Simulation summary

Within r²SCAN, Sr2Ti3O8 [C2/m] is found to have a Fröhlich coupling constant for holes of 6.13, an electronic dielectric constant used for the polaron calculation of 4.35, a static dielectric constant used in the polaron calculation of 84.0 and a mode-averaged longitudinal polar-optical phonon energy of 67 meV. Within r2SCAN+rVV10, orthorhombic MgNa$_2$Br$_2$Cl$_2$ [Pbam] is found to have a density ρ of 2.98 g/cm³, an E$_{compound}$ − E$_{competing}$ phases of 43 meV per atom and an atomisation energy per atom of 3.32 eV per atom. hexagonal V$_{64}$MgSi$_{31}$C$_{32}$ [P$\bar{6}$m2] was studied in GGA-PBEsol, where its formation energy from the elements equals -0.62 eV per atom. antifluorite Li$_2$O was studied in r2SCAN+rVV10, where its G equals 77 GPa and its modulus of elasticity in tension equals 179 GPa. In experiments on Li2O (Fm-3m), the Young's modulus is 140 GPa (ceramic). Within r²SCAN, cubic indium aluminum phosphide InAl$_3$P$_4$ [P$\bar{4}$3m] is found to have a magnetic moment of 0.00 μ_B/atom. Within HSE, GdAgTe2 [P-421m] is found to have a calculated lowest direct bandgap of 1.50 eV. monoclinic SnHPO$_3$ [P2$_1$/c] was studied in HSE, where its calculated lowest direct bandgap equals 4.73 eV. Li2MgHg [F-43m] was studied in r²SCAN, where its formation energy from the elements equals -0.29 eV per atom. Er3CuAl3Sn2 [P-62m] was studied in r²SCAN, where its K$_0$ equals 82 GPa. orthorhombic samarium lutetium oxide SmLuO$_3$ [Pnma] was studied in r²SCAN (remark: 4f moments left out), where its magnetic moment equals 0.00 μ_B/atom. Within r2SCAN+rVV10, MgZn2Se3 [Cc] is found to have a surface area fraction of the dominant form on the equilibrium crystal shape of 33 % and an equilibrium crystal shape (ECS) sphericity Ψ of 0.90. Within r²SCAN, a (1 1 0)-oriented surface of orthorhombic lanthanum gallium oxide La$_3$GaO$_6$ [Cmc2$_1$] is found to have a r2SCAN molecular adsorption energy of H$_2$ of -0.12 eV. Within HSE, ideal beta-cristobalite SiO$_2$ is found to have a formation energy from the elements of -2.92 eV per atom. Experiment gives it a formation enthalpy of -905.5 kJ/mol (high cristobalite, 298 K). V11Cr4 [P42/mnm] was studied in r²SCAN, where its G equals 55 GPa and its modulus of elasticity in tension equals 151 GPa. tetragonal Y$_4$As$_2$O [I4/mmm] was studied in r²SCAN, where its magnetic moment equals 0.00 μ_B/atom. Within HSE06, as a correction to r2SCAN+rVV10, the (111) surface of Ca2DyRuO6 [C2/m] (remark: about 0.8 eV less on a face of like energy; 4f levels left out) is found to have a HSE06 ionization potential of 6.25 eV and a HSE06 electron affinity of 3.85 eV. Within r²SCAN, orthorhombic lanthanum aluminum selenide La$_3$AlSe$_6$ [Cmc2$_1$] is found to have a G of 21 GPa and a modulus of elasticity in tension of 56 GPa. Interstitial Mg in Ga2BiP [I-42d] was studied in r²SCAN (remark: with one Ga atom pushed out of its site), where its binding energy of a single interstitial Mg atom equals -1.31 eV, its voltage for inserting one magnesium atom equals -0.65 V and its partial atomic volume of a single added Mg atom equals 26.5 Å^3. Within r2SCAN+rVV10, the (10-1) surface of Hg3Sb2As4 [C2/c] is found to have a workfunction of 4.29 eV. Within r²SCAN, a (0 0 1)-oriented surface of monoclinic samarium mercury oxide Sm$_2$HgO$_4$ [C2/m] (remark: 4f levels left out) is found to have an IP of 6.24 eV. A (0 0 1)-oriented surface of tetragonal nickel copper hydride NiCu$_2$H [P4/nmm] was studied in BEEF-vdW, on RPBE's structures, where its BEEF-vdW adsorption energy of OH equals 0.53 eV, its E$_{ads}$(Cl) from BEEF-vdW equals -0.39 eV and its difference in adsorption energies (Cl minus OH) at the BEEF-vdW level equals -0.92 eV. Within a learned potential (on structures that it relaxed and DFT didn't), cubic SnBaO$_3$ [Pm$\bar{3}$m] (ion: O, by: vacancy, directions: 3) is found to have a 3D percolation barrier for oxygen vacancy hopping, computed with a machine-learning force field (MLFF) of 0.93 eV. Within r²SCAN, orthorhombic gallium selenide GaSe$_2$ [Fdd2] is found to have a G of 23 GPa and a modulus of elasticity in tension of 58 GPa. Within r²SCAN, the (100) surface of Ta4FeGe [P4/mcc] is found to have a meta-GGA (r2SCAN) adsorption energy for *H of -0.95 eV, a meta-GGA (r2SCAN) adsorption energy for *O of -2.64 eV and a r2SCAN adsorption energy of H relative to that of O of 1.69 eV. Within r2SCAN+rVV10, tetragonal yttrium indium oxide Y$_7$In$_3$O$_2$ [I4/mmm] is found to have a formation energy from the elements of -1.44 eV per atom. Within r²SCAN, orthorhombic cadmium hafnium nitride CdHf$_{23}$N$_{12}$ [Pmm2] (no spin) is found to have a formation energy from the elements of -1.25 eV per atom. tetragonal intermetallic Ti$_2$Cd [I4/mmm] was studied in r2SCAN, harmonic, where its lowest Γ-point optical phonon frequency (r2SCAN, negative if imaginary) equals 105 1/cm, its highest zone-centre mode frequency from r²SCAN, neglecting LO–TO splitting equals 280 1/cm, its lowest cell-doubling phonon frequency (r2SCAN, negative if imaginary) equals 65 1/cm, its frequency of the leading phonon instability in r²SCAN (negative, 0 if no mode is unstable) equals 0 1/cm, its maximum phonon frequency (r2SCAN) equals 302 1/cm and its average phonon frequency (r2SCAN) equals 180 1/cm. Within r²SCAN, orthorhombic intermetallic Ta$_5$Au [Cmmm] is found to have a density ρ of 17.15 g/cm³, an E$_{compound}$ − E$_{competing}$ phases of 58 meV per atom, an atomisation energy per atom of 7.23 eV per atom and an electronic DOS g(E$_F$) of 0.89 per eV per atom. Li2Ga7 [C2/m] was studied in r2SCAN+rVV10, where its K$_0$ equals 56 GPa. Ni2Ge [Pnma] was studied in r²SCAN, where its volume equals 11.6 Å³ per atom. Within r²SCAN, a NdAu₂Al₂(103) slab [No. 129] is found to have a surface energy σ of 1.27 J/m2. Ag16Cu8PdP7Se32 [P1] was studied in r²SCAN, where its site magnetic moment (max.) equals 0.15 Bohr magnetons, its magnetization equals 0.00 T and its lowest energy among non-FM spin configurations, referenced to FM equals -6 meV per magnetic atom.